DFT results

Crystal & Symmetry & Case & Functional & Result \\
\hline
tetragonal AgBSe2 & I-42d & - & DFT-PBEsol & min. optical phonon freq. at Γ (imag. as negative) 22.36 cm-1; direction-averaged optical dielectric constant 9.400; polarization-averaged long-wavelength refractive index 3.066; n_e − n_o -0.141 \\
Co3Ge & I4/mmm & - & CHGNet 0.3.0 (machine-learned potential) & min. optical phonon freq. at Γ (imag. as negative) 47.07 cm-1 \\
monoclinic Ag2GeHgS3Se & Cm & - & DFT-HSE06 & min. optical phonon freq. at Γ (imag. as negative) 26.75 cm-1 \\
NbMo5 & Cmmm & - & PET-OMat-S (machine-learned potential) & min. optical phonon freq. at Γ (imag. as negative) 160.3 cm-1 \\
CuGa3As2Te2 & P-4m2 & - & GAM & min. optical phonon freq. at Γ (imag. as negative) 44.47 cm-1 \\
β-MnNi & - & +0.8% axial strain in the [110] direction & HSEsol & min. optical phonon freq. at Γ (imag. as negative) 259.9 cm-1 \\
orthorhombic InMg3Ni2Rh2 & Fmmm & -1.5% equibiaxial strain in (100) & DFT-PBEsol & min. optical phonon freq. at Γ (imag. as negative) 58.02 cm-1 \\
β-MoB & Cmcm & -1.6% biaxial strain in the (001) plane & DFT-HSE06 & min. optical phonon freq. at Γ (imag. as negative) 226.8 cm-1 \\